DFT results

Crystal & Symmetry & Case & Method & Remark & Result & observed \\
\hline
IrPtNi6Si8 & No. 6 & under biaxial strain of -1.2% in the (001) plane & PET-OMat-S (machine-learned potential) & - & energy relative to the unstrained structure 3.173 meV per atom; mean biaxial stress (tension positive) -3.278 GPa & - \\
RbW2O6 & No. 225 & under biaxial strain of -3% in the (001) plane & PBEsol & - & density of states within about 0.2 eV of the Fermi energy 0.136 states/eV per atom; energy relative to the unstrained structure 48.97 meV per atom; mean biaxial stress (tension positive) -21.41 GPa & - \\
YAl4BN6 & No. 156 & pressurized to 3 GPa & PBE & doubtful & hole conductivity effective mass (directional harmonic mean) 1.050 m_e & - \\
Ti3TaSi2Ge2 & No. 47 & - & PET-OMAD-S (machine-learned potential) & - & ΔHf -0.5 eV/atom & - \\
Li2CdSiTe4 & I-4 & +2.25% shear strain between [100] and [001] & PBEsol & doubtful & conduction-band effective mass 0.59 m_e & - \\
SrCaCu2Sb2 & No. 164 & uniaxial strain ε = +2% along [0001] & PBE & - & energy relative to the unstrained structure 1.616 meV per atom; uniaxial stress (tension positive) 1.030 GPa & - \\
MgHgTe10 & No. 12 & pressurized to 4 GPa & PET-OMAD-S (machine-learned potential) & - & volume 28 Å³/atom & - \\
zinc-blende ZnS & No. 216 & - & LDA & - & calculated energy band gap 2.1 eV & band gap 3.54 eV (zincblende, 300 K, direct) \\
HgMg2SeTe2 & No. 156 & under biaxial strain of +1.2% in the (0001) plane & PBEsol & - & lattice parameter a 4.527 Å; c 10.72 Å; mass density 5.091 g/cm3; mean NN distance 2.701 Å; minimum distance from Hg to its nearest neighbors 2.796 Å; longest Hg bond length in the first coordination shell 2.817 Å & - \\
cubic tin telluride & - & - & r²SCAN & - & bulk modulus K 44 GPa & bulk modulus 45.7 GPa (cubic, single crystal, 80 K, from single-crystal elastic constants) \\
AuO2 & Fmmm & +1.5% biaxial strain in the (001) plane & LDA & - & calculated energy band gap 0.0 eV & - \\
CuGaW2O8 & No. 3 & - & PET-OMat-S+D3(BJ) (machine-learned potential) & - & bulk modulus K 159 GPa & - \\
GeBiSbS4 & No. 160 & - & LDA & - & ΔHf -0.3 eV/atom & - \\
cadmium diarsenide & No. 98 & under biaxial strain of +1% in the (001) plane & PW91 & - & volume 27 Å³/atom & - \\
Ba2RuNbO6 & No. 123 & under biaxial strain of +2% in the (001) plane & PBE & - & calculated energy band gap 0.0 eV & - \\
SrHF & F-43m & - & PBEsol & - & lowest Γ-point phonon frequency excluding acoustic modes (imaginary reported as negative) 218.4 cm^-1; ε∞ (isotropic average) 2.823; directionally averaged long-wavelength refractive index 1.680; birefringence n∥ − n⊥ relative to the optic axis 0.000 & - \\
Mo4Se3S5 & Cm & - & r2SCAN+rVV10 & - & calculated energy band gap 0.9 eV & - \\
SnHfSi2O8 & Pmmm & - & WC & doubtful: it includes the strain energy of another functional's geometry & ΔHf -2.4 eV/atom & - \\
wurtzite aluminum antimonide & No. 186 & applied [11-20]–[0001] shear of +1.5% & PBEsol & - & energy relative to the unstrained structure 0.467 meV per atom; shear stress 0.342 GPa & - \\
BaSrHf2O6 & No. 123 & applied [110]–[001] shear of +3% & r²SCAN & - & mean NN distance 2.225 Å; minimum distance from Hf to its nearest neighbors 2.040 Å; longest Hf bond length in the first coordination shell 2.095 Å & - \\
Pt2SnSi & No. 26 & - & PBEsol & - & ΔHf -0.6 eV/atom & - \\
Pb2NCl & No. 166 & - & PBE & - & volume 23 Å³/atom & - \\
GeBi2Te4 & - & sheet & PBEsol & - & lattice parameter a 4.288 Å; mean NN distance 3.005 Å; vertical distance between the top and bottom atoms 10.95 Å & - \\
Pt2Ni2SiGe3 & No. 6 & +2% biaxial strain parallel to (001), zero out-of-plane strain & PBEsol & - & mean NN distance 2.388 Å; minimum distance from Ni to its nearest neighbors 2.284 Å; longest Ni bond length in the first coordination shell 2.969 Å & - \\